| Crystal | Symmetry | Case | Theory | Electric quadrupole coupling constant of strontium-87 [MHz] | Spin-up minus spin-down electron count in the atom's Voronoi cell [electrons] |
|---|---|---|---|---|---|
| m-zirconia | - | N_O–Sr_Zr center, charge +2, spin 1/2, on the O site with 3 Zr at a mean 2.09 Å, about C1 symmetry, nucleus: Sr with 7 O at 2.28 to 3.05 Å, part of the defect, 3.39 Å from the atom with the most spin | r²SCAN on HSE06 geometries | 134 | 0.001 |
| ordered Hf0.5Zr0.5O2 | Pc | N_O–Sr_Hf center, polar orthorhombic phase, Hf and Zr in alternate (001) planes, charge +2, spin 1/2, on the O site with 2 Hf and 1 Zr at a mean 2.11 Å, about C1 symmetry, nucleus: Sr with 7 O at 2.26 to 2.79 Å and 1 N at 2.53 Å, part of the defect, 2.53 Å from the atom with the most spin | r²SCAN on HSE06 geometries | 81.5 | 0.003 |